Simulation summary

Calculations on Hf₂Ti₂N₄SO (Amm2, orthorhombic) with hybrid DFT (HSE06) (remark: doubtful: the cell and its end members may not have kept one structure) yield an enthalpy of mixing ΔH_mix from the I4mm end members HfTiN₂O and HfTiN₂S of 70.73 meV per atom.